Simulation summary

r2SCAN gives self-trapped holes (a peroxide at charge +2) in amorphous In-Ga-Zn oxide (In:Ga:Zn = 5:1:3) (charge +2, as a peroxide ion, with O bonded to In at 2.13 Å, In at 2.35 Å, In at 2.49 Å, In at 2.59 Å, and O bonded to In at 2.21 Å, In at 2.29 Å, In at 2.34 Å) (remark: a learned potential made the glass; the holes would rather be in the valence band) a O-O bond length of 1.483 Å, a highest harmonic wavenumber of the defect's atoms, with the host held of 892 cm-1 and a mean Bader charge of that O of -0.72 e.

r2SCAN gives O_i defect in amorphous In-Ga-Zn oxide, cation ratio In:Ga:Zn = 1:1:2 (charge 0, as a peroxide ion, with O bonded to Ga at 1.93 Å, Zn at 2.04 Å, and O bonded to Ga at 1.89 Å, Zn at 1.97 Å) (remark: a learned potential made the glass; the holes would rather be in the valence band) a O-O bond length of 1.480 Å, a highest harmonic wavenumber of the defect's atoms, with the host held of 866 cm-1 and a mean Bader charge of that O of -0.70 e.